Simulation summary

Calculations on a shorted capacitor of wurtzite Ga0.67Sc0.33N (0001) between N-ended NbN(111) electrodes (8 cation planes thick, ordered alloy with zigzag chains of the rarer cation, rock-salt NbN strained to fit the film, abrupt single-domain model, at the interface that the polarization points away from) with r2SCAN+rVV10 (remark: not checked against measurements; the electrode is strained by up to 6.2%; an electrode reconstructed) yield an interfacial N–Nb contact density (N in the film, Nb in the electrode) of 7.0 per nm², a shortest N(film)–Nb(electrode) distance of 1.97 Å, an average N(film)–Nb(electrode) bond length of 1.97 Å, an interfacial Sc–N contact density (Sc in the film, N in the electrode) of 3.5 per nm², a shortest Sc(film)–N(electrode) distance of 2.64 Å and an average Sc(film)–N(electrode) bond length of 2.64 Å.